First-principles data

Crystal & System & Functional & Remark & Vertical ionization energy from occupied level 13 (counted from the HOMO, degenerate levels as one) [eV] & Vertical ionization energy from occupied level 14 (counted from the HOMO, degenerate levels as one) [eV] & Vertical ionization energy from occupied level 15 (counted from the HOMO, degenerate levels as one) [eV] & Vertical ionization energy from occupied level 16 (counted from the HOMO, degenerate levels as one) [eV] & Vertical ionization energy from occupied level 17 (counted from the HOMO, degenerate levels as one) [eV] & Vertical ionization energy from occupied level 18 (counted from the HOMO, degenerate levels as one) [eV] \\
\hline
gaseous Ir(acac)(C4H6) & name: (acetylacetonato)(butadiene)iridium & G0W0@ωB97X-D3(BJ)//ωB97X-D3(BJ) & not checked against measurements & 14.0 & 14.3 & 14.6 & 15.1 & 16.2 & 16.6 \\
gaseous Si(OMe)3(dmae) & name: (2-dimethylaminoethoxy)trimethoxysilane & G0W0@ωB97X-D3(BJ)//ωB97X-D3(BJ) & - & 15.1 & 15.3 & 15.6 & 16.1 & 16.4 & 16.8 \\